Calculations on the gas-phase reaction Ca(acnac)2 → Ca(acnac) + acnac (acnac: 4-methylamino-3-penten-2-onato) with a collision-limit estimate on CCSD(T)//PBE0-D3(BJ) (remark: not checked against measurements) yield a common logarithm of an upper bound on the high-pressure-limit rate constant in s⁻¹ at 200 °C of -31.6, a common logarithm of an upper bound on the high-pressure-limit rate constant in s⁻¹ at 300 °C of -22.6 and a common logarithm of an upper bound on the high-pressure-limit rate constant in s⁻¹ at 400 °C of -16.2. With a collision-limit estimate on ωB97M-V//PBE0-D3(BJ), we obtain for the gas-phase reaction Si(NH2)2(NMe2)2 → Si(NH2)2(NMe2) + NMe2 (remark: not checked against measurements) a common logarithm of an upper bound on the high-pressure-limit rate constant in s⁻¹ at 200 °C of -25.2, a common logarithm of an upper bound on the high-pressure-limit rate constant in s⁻¹ at 300 °C of -17.2 and a common logarithm of an upper bound on the high-pressure-limit rate constant in s⁻¹ at 400 °C of -11.6. With a collision-limit estimate on r²SCAN-D4//PBE0-D3(BJ), we obtain for the gas-phase reaction Co(nacnac)2 → Co(nacnac) + nacnac (nacnac: N,N'-dimethyl-2,4-pentanediiminato) (remark: not checked against measurements) a common logarithm of an upper bound on the high-pressure-limit rate constant in s⁻¹ at 200 °C of -24.8, a common logarithm of an upper bound on the high-pressure-limit rate constant in s⁻¹ at 300 °C of -16.7 and a common logarithm of an upper bound on the high-pressure-limit rate constant in s⁻¹ at 400 °C of -11.0. With a collision-limit estimate on ωB97M(2)//PBE0-D3(BJ), we obtain for the gas-phase reaction AlF3(thf) → AlF3 + THF (thf: tetrahydrofuran) (remark: not checked against measurements) a common logarithm of an upper bound on the high-pressure-limit rate constant in s⁻¹ at 200 °C of 0.1, a common logarithm of an upper bound on the high-pressure-limit rate constant in s⁻¹ at 300 °C of 3.1 and a common logarithm of an upper bound on the high-pressure-limit rate constant in s⁻¹ at 400 °C of 5.3. With a collision-limit estimate on r²SCAN-D4//PBE0-D3(BJ), we obtain for the gas-phase reaction Ni(dmae)2 → Ni(dmae) + dmae (dmae: 2-dimethylaminoethoxo) (remark: not checked against measurements; a ground state's spin is unsure) a common logarithm of an upper bound on the high-pressure-limit rate constant in s⁻¹ at 200 °C of -24.7, a common logarithm of an upper bound on the high-pressure-limit rate constant in s⁻¹ at 300 °C of -16.5 and a common logarithm of an upper bound on the high-pressure-limit rate constant in s⁻¹ at 400 °C of -10.7. With a collision-limit estimate on PBE0-D3(BJ), we obtain for the gas-phase reaction ZrH2 → ZrH + H (remark: not checked against measurements; a ground state's spin is unsure; spin-orbit coupling is treated only roughly) a common logarithm of an upper bound on the high-pressure-limit rate constant in s⁻¹ at 200 °C of -15.7, a common logarithm of an upper bound on the high-pressure-limit rate constant in s⁻¹ at 300 °C of -10.3 and a common logarithm of an upper bound on the high-pressure-limit rate constant in s⁻¹ at 400 °C of -6.4. Calculations on the gas-phase reaction GaEt3(PH3) → GaEt3 + PH3 with a collision-limit estimate on CCSD(T)//PBE0-D3(BJ) (remark: not checked against measurements; at the collision or kT/h limit) yield a common logarithm of an upper bound on the high-pressure-limit rate constant in s⁻¹ at 200 °C of 13.0. With a collision-limit estimate on ωB97M-V//PBE0-D3(BJ), we obtain for the gas-phase reaction Ti(NMe2)3(Me-amd) → Ti(NMe2)3 + Me-amd (Me-amd: N,N'-dimethylacetamidinato) (remark: not checked against measurements; unsure, as CCSD(T) disagrees) a common logarithm of an upper bound on the high-pressure-limit rate constant in s⁻¹ at 200 °C of -19.9, a common logarithm of an upper bound on the high-pressure-limit rate constant in s⁻¹ at 300 °C of -12.9 and a common logarithm of an upper bound on the high-pressure-limit rate constant in s⁻¹ at 400 °C of -8.0.